Calculated properties

Ti2Mo2SeTe7 [P3m1], -0.8% biaxial strain in the (0001) plane; LDA; mean density of states in a window of roughly ±0.4 eV centred on E_F 0.486 states/eV per atom; E_strain 1.393 meV atom⁻¹; mean in-plane stress σ_∥ (positive = tensile) -1.055 GPa